First-principles data

melt-quenched amorphous InGaZnO4 (quench rate 270 K/ps), In atom (bonded to 6 O; to 5 O without the defect; 3.51 Å from the defect) at interstitial H (charge -1; as a hydroxyl; nearest metals Zn at 2.2 Å, Zn at 2.3 Å, In at 2.5 Å, In at 2.6 Å and In at 2.7 Å) / HSE06 on r2SCAN geometries (remark: such values missed their lab check, which had only other elements; a learned potential made the glass; metals trap two of the electrons, and in HSE06 such forms are almost never as stable as charge +1; includes a lasting rearrangement of the glass) / ¹¹⁵In NQCC (C_Q) 168 MHz